Computed values

Crystal, Case, Theory, Remark, "Decadic logarithm of the reverse reaction rate constant, k in s⁻¹, at 250 °C", log10 of the reaction probability per surface collision at 250 °C
bare noncrystalline HfO2, "reaction HfCp(NMe2)3 → Hf(C5H5)(NMe2)2* + NMe2* (HfCp(NMe2)3 = (cyclopentadienyl)tris(dimethylamido)hafnium), 1.19 nm² cell, gas at 10 Pa", transition-state theory on rev-vdW-DF2//r2SCAN+rVV10, this method missed its lab check on sticking probabilities; one patch of a glass that a learned potential made, 0.2, 0.0